First-principles data

Calculations on AgCd₂BO₄ in I4̄2m, #121 (wavelength: 355, thickness: 2000, diameter: 50, bias: 3, gap: HSE06, bands: semilocal, electron mobility: 174) with AMSET (on r²SCAN's bands) (remark: with an input set by hand) yield a μp in the photodiode of 4.6 cm²/Vs.
Calculations on HgCd₂Te₂Se in I4̄m2, #119 (wavelength: 850, thickness: 600, diameter: 5, bias: 1.2, gap: HSE06, bands: hse06, hole mobility: 27) with a device simulation on DFT inputs (remark: with an input set by hand) yield a μp in the photodiode of 27.0 cm²/Vs.
With a device simulation on DFT inputs, we obtain for HgIn₂O₄ in Fd3̄m, #227 (wavelength: 610, thickness: 2000, diameter: 50, bias: 3, gap: HSE06, bands: semilocal, hole mobility: 20) (remark: with an input set by hand) a μp in the photodiode of 20.0 cm²/Vs.
With a device simulation on DFT inputs, we obtain for Bi₂GeO₅ in Cmc2₁, #36 (wavelength: 193, thickness: 2000, diameter: 50, bias: 3, gap: HSE06, bands: semilocal, hole mobility: 15) (remark: with an input set by hand) a μp in the photodiode of 15.0 cm²/Vs.